{"formula": "germanium disulfide (GeS2)", "sg": "F222, No. 22", "xc": "r2SCAN meta-GGA", "theoretical density [g cm⁻³]": 1.49, "decomposition energy ΔEd (compound minus competing phases) [meV atom⁻¹]": 49, "cohesive energy of the solid [eV atom⁻¹]": 3.62, "observed": "GeS2 (phase not stated): density = 3.09 g/cm³, cohesive energy = 3.63 eV per atom (heats of formation)"}
{"formula": "Be2TeSe", "sg": "I-42d, No. 122", "xc": "AFQMC on cohesion (with the RPA's size correction)", "AFQMC atomization energy per atom [eV atom⁻¹]": 3.77, "correlation share of E_coh [%]": 32}
{"formula": "FeNi2Bi", "sg": "Pmna, No. 53", "xc": "PET-OMat, harmonic, on a structure that the potential relaxed and DFT didn't", "minimum optical mode frequency at Γ from a machine-learning force field (MLFF, imaginary modes negative) [cm⁻¹]": -2, "ω_max(Γ) (MLIP, no LO-TO splitting) [cm⁻¹]": 307, "lowest phonon frequency at cell-doubling wavevectors from a machine-learning potential (negative if imaginary) [cm⁻¹]": -2, "highest phonon wavenumber calculated with a machine-learning force field [cm⁻¹]": 307}
{"formula": "V2(CN2)N2", "sg": "C2/m, No. 12", "xc": "r2SCAN meta-GGA", "atomic volume [Å³ per atom]": 11}
{"formula": "BaPtTe2", "sg": "Cmcm, No. 63", "xc": "r2SCAN meta-GGA", "net spin moment [μB/atom]": 0.0}
{"formula": "aluminum azide (Al(N3)3)", "sg": "I-4, No. 82", "xc": "HSE06 hybrid DFT", "theoretical electronic band gap [eV]": 4.1}
{"formula": "RuAl2Si", "sg": "R3m, No. 160", "xc": "r2SCAN meta-GGA", "atomic volume [Å³ per atom]": 15}
{"formula": "Cu2SiO4", "sg": "I4_1/a, No. 88", "xc": "r2SCAN meta-GGA", "maximum on-site magnetic moment [μ_B]": 0.65, "magnetisation μ0M [T]": 0.00, "E(lowest non-FM order) − E(FM) [meV per magnetic atom]": -28}
{"formula": "La3ScS6", "sg": "Pnnm", "case": "no spin", "xc": "r²SCAN+rVV10", "formation energy [eV atom⁻¹]": -2.5}
{"formula": "Ni2FeF7", "sg": "P21212", "xc": "r²SCAN+U", "maximum on-site magnetic moment [μ_B]": 4.07, "magnetisation μ0M [T]": 0.00, "E(lowest non-FM order) − E(FM) [meV per magnetic atom]": -50}
{"formula": "NbN2", "sg": "Immm", "xc": "r2SCAN meta-GGA", "atomic volume [Å³ per atom]": 13}
{"formula": "CdZn4Te5", "sg": "P2_1, No. 4", "xc": "r2SCAN meta-GGA", "K0 [GPa]": 47}
{"formula": "Ru3O8", "sg": "P21/c", "xc": "r2SCAN meta-GGA", "theoretical density [g cm⁻³]": 6.10, "decomposition energy ΔEd (compound minus competing phases) [meV atom⁻¹]": 49, "cohesive energy of the solid [eV atom⁻¹]": 4.72, "density of states at the Fermi level [per eV per atom]": 0.29}
{"formula": "Mg2MoO5", "sg": "I4/mmm, No. 139", "xc": "r2SCAN meta-GGA", "formation energy [eV atom⁻¹]": -2.4}
{"formula": "Cr3Zn", "sg": "Pm-3n, No. 223", "case": "double counting: fixed, bands: pbesol, kelvin: 600", "xc": "PBEsol+DMFT at 600 K with a fixed double counting, paramagnetic", "Eg (DMFT, paramagnetic) [eV]": 0.0, "m*/m_DFT from DMFT": 2.14, "Sommerfeld constant per formula unit calculated within DMFT [mJ/(mol K²)]": 15.3, "local magnetic moment at long times in dynamical mean-field theory [μ_B]": 1.13, "DMFT instantaneous local magnetic moment [μ_B]": 2.51}
{"formula": "FeGa2Te5", "sg": "Pmn21", "xc": "r²SCAN+rVV10", "atomic volume [Å³ per atom]": 29}